Calculated properties

PBEsol predicts that monoclinic Sn2GeTeSe3 (Cm, No. 8) has an average distance between Te and its 4 nearest neighbours of 2.959 Å and an average distance between Se and its 4 nearest neighbours of 2.820 Å. HSE06 gives monoclinic CuCd2GaTeS3 (Cm, No. 8) an average distance between Te and its 4 nearest neighbours of 2.687 Å and an average distance between S and its 4 nearest neighbours of 2.458 Å. r2SCAN predicts that CdHgZn6Te3Se5 (Cm) has an average distance between Te and its 4 nearest neighbours of 2.665 Å and an average distance between Se and its 4 nearest neighbours of 2.538 Å. r2SCAN predicts that monoclinic Ag3Hg2In3Te4Se4 (P2, No. 3) has an average distance between Te and its 4 nearest neighbours of 2.798 Å and an average distance between Se and its 4 nearest neighbours of 2.670 Å.